## monoclinic Re2Mo2SeTe7 (space group Pm, monoclinic)
optB88-vdW results
N(E) within ~0.4 eV of E_F: 0.451 states/eV per atom

## monoclinic GeSSe (space group Pc, monoclinic)
DFT (LDA) results
ρ: 4.294 g cm⁻³
⟨d_NN⟩: 2.269 angstrom
lattice parameter a: 6.106 angstrom
unit-cell parameter b: 7.744 angstrom
cell length c: 6.129 angstrom
conventional unit cell angle β: 101.4 deg
measured: GeSSe (α): density 4 g/cm³

## TaPtS4 (space group P2/m)
DFT (LDA) results
remark: doubtful: it includes the strain energy of another functional's geometry
ΔH_f: -0.71 eV/atom

## rhombohedral RuNiCu2 (space group R3m, rhombohedral)
MACE-MPA-0 (machine-learned potential) results
G_Hill: 72.65 GPa
Hill Young's modulus E_H: 191.6 GPa
C11: 297.0 GPa
C12: 134.2 GPa
C13: 107.0 GPa
C33: 297.8 GPa

## hexagonal HfZr (space group P-6m2, hexagonal), +1% biaxial strain in the (0001) plane
DFT (LDA) results
remark: without LO-TO splitting
highest Γ-point phonon frequency: 144 cm^-1

## tetragonal YAl2GaN4 (space group I4/mmm, tetragonal)
DFT (r2SCAN) results
average volume per atom: 10.6 Å3/atom

## trigonal ScGe2SbTe5 (space group P3m1, trigonal)
DFT (LDA) results
remark: doubtful: the gap is so narrow that the bands may be inverted
electron effective mass m*: 0.43 mₑ

## MoFe3Ge4 (space group R3)
MACE-MPA-0 (machine-learned potential) results
average volume per atom: 13.6 Å3/atom